According to r²SCAN+rVV10, the reaction O-H* + Mo(PhEt)2 → O-Mo(PhEt)(PhEt·H)* (Mo(PhEt)2 = bis(ethylbenzene)molybdenum) at a full inhibitor layer of butylphosphonic acid (bound by BuPO3H2 + OH* → PC4H10O3* + H2O; 3.4 per nm²), less one molecule per cell, on amorphous SiO2 with 4.1 OH per nm² (1.45 nm² cell) (remark: not checked against measurements; a spectator ligand has slipped on or left its metal; an unconfirmed saddle; one patch of a glass that a learned potential made; the slab has a lower form) has a transition-state energy (relative to the separated reactants) of 2.09 eV, an activation barrier (from the adsorbed state) of 2.85 eV and a shift of the transition-state energy by the inhibitor (inhibited less uninhibited surface, each at its best site) of 2.18 eV.